Simulation summary

When BaMg2PNO8 (space group P3, trigonal) is calculated with PBEsol (remark: doubtful: the cell and its end members may not have kept one structure), the energy of mixing from BaMg2P2O8 and BaMg2N2O8 in the P-3 structure is 16.43 meV/atom.